Computed values

Compound; Symmetry; Case; Theory; Remark; Substitutional energy [eV]
Hf5AlSn2; #15; tantalum-for-hafnium substitution (15-fold site), 1 in 20; rev-vdW-DF2; doubtful: it includes the strain energy of another functional's geometry; 0.67
D019 Ti3Sn; -; indium-for-tin substitution, 1 in 6; r2SCAN+D3(BJ)-ATM; -; 0.56
BaMgGa; #129; indium-for-magnesium substitution, 1 in 8; vdW-DF; doubtful: it includes the strain energy of another functional's geometry; -0.33
Sc2Pd2Ag; P4/mbm; Fe substituting for Pd, 1 in 12; PBEsol; doubtful; 1.64
Hf3N2O3; #36; phosphorus-for-nitrogen substitution (3-fold site), 1 in 8; PET-OMat-S (machine-learned potential); -; 2.75
WTiMo2S8; #25; scandium-for-molybdenum substitution (site 2 of 2), 1 in 4; optB88-vdW; doubtful: it includes the strain energy of another functional's geometry; -0.89
TiPd12Sn3; #123; antimony-for-tin substitution (site 2 of 2), 1 in 6; PBEsol; -; 0.53
stannite Cu2ZnSnS4; -; palladium-for-tin substitution, 1 in 4; PET-OMat-S (machine-learned potential); -; 1.54
In4AlP3Sb2; #119; tellurium-for-antimony substitution, 1 in 6; r2SCAN+D3(BJ); -; 0.50
Heusler FeCo2Ge; -; molybdenum-for-cobalt substitution, 1 in 16; r2SCAN; -; 1.13
BaRhCu2; R3m; Sr substituting for Ba, 1 in 8; SevenNet-l3i5 (machine-learned potential); -; -0.11
geikielite (MgTiO3); #148; lutetium-for-magnesium substitution, 1 in 8; PBEsol; -; -0.72
Sc2Hf3NbN6; #12; sulfur-for-nitrogen substitution (site 1 of 2), 1 in 18; r2SCAN+SOC; doubtful: it includes the strain energy of another functional's geometry; 2.52
chalcopyrite CdGeAs2; -; strontium-for-cadmium substitution, 1 in 8; PBEsol; -; -0.45
Mg2ZrFeRh4; #123; copper-for-magnesium substitution (site 1 of 2), 1 in 8; PBEsol; -; 1.16
VW2B2; #127; gallium-for-boron substitution, 1 in 12; HSE06; -; 3.27
thortveitite-type Sc2Ge2O7; #12; tungsten-for-germanium substitution, 1 in 6; PBEsol; doubtful: two programs disagree under PBEsol; 1.49
Sc2GaAl2N5; #166; germanium-for-gallium substitution, 1 in 4; r2SCAN; -; 1.89
YRuAl11; #12; scandium-for-yttrium substitution, 1 in 4; PBEsol; -; 0.77
CaRhAl5; P4/mmm; Ga substituting for Al (12-fold site), 1 in 20; SOGGA11; -; -0.21
fcc Fe; #225; substitutional zinc impurity, 1 in 27; r2SCAN; -; -0.17
TiIr2Ga; #123; aluminum-for-gallium substitution, 1 in 8; r2SCAN+SOC; -; -0.92
BaSbAs; P21/m; Sr substituting for Ba, 1 in 8; PBEsol; -; 0.21
Y2Pd4ZnSi3; P-4m2; Cd substituting for Zn, 1 in 4; r2SCAN; -; 0.77